Calculations on the reaction MoCp2Cl2* + B* → MoCp2Cl* + BCl* on Mo(110) with harmonic transition-state theory on optB88-vdW//rev-vdW-DF2 (remark: the same calculation in rev-vdW-DF2 missed its lab check on barriers; an adsorbate's ring lies on the surface, and has nearly left its metal; the barrier may be far too high, as the path may not begin at the reactant's lowest pose) yield a log10(k_rev/s⁻¹) at 300 °C, per site at unit coverages of -21.7.